With PET-MAD-S 1.6 (machine-learned potential), we obtain for an Al substitutional on Zn in Y6RhZn in C2/m, no. 12 (1 of 4 replaced) a substitutional energy of -0.04 eV.
Calculations on a slab model of the (101) surface of Zr4GaSi (thickness: approx. 8 Å, indexing: ordered cell, substitution: Cd for outermost Ga) with GGA-PBEsol yield an E_vac − E_F of 3.71 eV.
With HSE06 hybrid DFT, we obtain for As substituting for S in CsLiFeS2 in Cmme (1 in 12) a total spin moment per cell of 25 μ_B and a maximum local spin moment of 3.681 μ_B.
With DFT-LDA, we obtain for a neutral Te-site vacancy in Ag3GaTe4 in I-42m, no. 121 (supercell of 32 atoms) an electronic density of states near the Fermi level (within about 0.4 eV) of 0.534 states/eV per atom.